1. Lu2MnS4 (space group Fd-3m), at 600 K: DFT (r2SCAN) median free path (heat carriers) 91 nm, median speed (heat carriers) 2.1 km/s, median lifetime (heat carriers) 34 ps
2. Co4Se8Sn (space group F-43m), at 300 kelvin: DFT (r2SCAN) median free path (heat carriers) 83 nm, median speed (heat carriers) 2.3 km/s, median lifetime (heat carriers) 34 ps